* orthorhombic PtSi (space group Pnma), neutral C interstitial, 32-atom cell, Si-rich: PET-OMAD-S (machine-learned potential) formation enthalpy 3.93 eV
* TiNbGe4 (space group No. 22), neutral O interstitial defect (O(i)), 36-site supercell, all Δμ = 0 relative to the elemental phases: r2SCAN meta-GGA formation enthalpy -0.27 eV
* ZnAl2O4 spinel (space group Fd-3m), neutral Li interstitial, 28-atom cell, from the pure elements: DFT (PBEsol) formation enthalpy 2.76 eV
* Au3Ag3In2 (space group No. 3), neutral Ag-site vacancy (V(Ag)) (site 1 of 3), 32-site supercell, all Δμ = 0 relative to the elemental phases: r²SCAN+D3(BJ) (remark: doubtful: it includes the strain energy of another functional's geometry) formation enthalpy 0.60 eV
* MgGeN2 (space group No. 156), neutral Mg-site vacancy (V(Mg)), 36-site supercell, all Δμ = 0 relative to the elemental phases: DFT (PBEsol) formation enthalpy 6.23 eV
* AsSbSe3 (space group No. 62), neutral Se self-interstitial (Se(i)), 40-site supercell, all Δμ = 0 relative to the elemental phases: MACE-MPA-0 (machine-learned potential) (remark: doubtful: it includes the strain energy of another functional's geometry) formation enthalpy 1.09 eV
* InGa2Al3N6 (space group No. 156), neutral Ga antisite on the Al site (Ga(Al)) (site 1 of 3), 36-site supercell, all Δμ = 0 relative to the elemental phases: DFT (PBE) formation enthalpy 1.79 eV
* KHgSb (space group No. 194), neutral Hg-site vacancy (V(Hg)), 24-site supercell, all Δμ = 0 relative to the elemental phases: DFT (PBEsol) (remark: doubtful) formation enthalpy 1.33 eV